With r2SCAN+rVV10, we obtain for Sc₆In₂N in Fm-3m a modulus of rigidity (G) of 44 GPa and a Young's modulus of 113 GPa.
Calculations on Ba₃Pt₄Sb₄ in Immm with r2SCAN+rVV10 yield a modulus of rigidity (G) of 29 GPa and a Young's modulus of 78 GPa.